Calculations on TiFe6Ge4Si2 (No. 191) with PBEsol+DMFT yield a largest persistent d-electron local moment in the paramagnet of 0.867 Bohr magnetons, a maximum short-time (τ = 0) d-shell moment of 1.862 Bohr magnetons and a mass enhancement factor of 2.140.
Calculations on ZrSn2S4Se2 (No. 12) with PET-MAD-S 1.6+D3(BJ) (machine-learned potential) yield a formation enthalpy of -0.91 eV per atom.
With DFT (PBEsol), we obtain for Ta8Co3NiAl12 (No. 166) (at 2.5 GPa) a mean atomic volume of 14.2 Å³/atom.
Calculations on ThSi2-type YSi2 (I41/amd) with rVV10+SOC yield a density of states within about 0.4 eV of the Fermi energy of 0.422 states/eV per atom.